At the PET-OMAD-S (machine-learned potential) level, Al2AsBi (space group I-42d) shows an average volume per atom of 27.0 Å³ per atom. At the PBEsol level, Nb2VMn3 (space group P4/mmm) shows a ΔEf of -0.17 eV per atom.